Simulation summary

formula  symmetry  functional  D(E) averaged from about 0.4 eV below to about 0.4 eV above E<sub>F</sub> [states/eV per atom]  Voigt–Reuss–Hill shear modulus [GPa]  Young's modulus (Voigt–Reuss–Hill average) [GPa]  frequency of the highest optical mode at Γ in the computed cell [1/cm]  formation energy referenced to the P-31m phases of Li<sub>2</sub>IrBr<sub>6</sub> and Li<sub>2</sub>IrI<sub>6</sub> [meV atom⁻¹]  Poisson's ratio (Hill)
IrLi<sub>2</sub>I<sub>2</sub>Br<sub>4</sub>  #12  rVV10  0.598  6.51  17.62  276.9  -2.481  0.354